Simulation summary

With PBE, we obtain for SrAs2O6 (P-31m, No. 162) a shear modulus (Hill average) of 58.07 GPa, a Young's modulus (Hill average) of 148.2 GPa, an elastic constant C11 of 259.3 GPa, an elastic constant C12 of 98.58 GPa and an elastic constant C13 of 49.71 GPa.
With LDA, we obtain for TiSn2S3Se3 (P3m1, No. 156) ((0001) plane strained biaxially by -1.6%) a density of states within about 0.2 eV of the Fermi level of 0.105 states/eV per atom.